At the r2SCAN level, cubic perovskite KPaO3 shows a density of 6.39 g/cm³, a signed distance to the hull of all other phases (positive above) of -63 meV per atom and a crystal binding energy relative to isolated atoms of 6.52 eV atom⁻¹.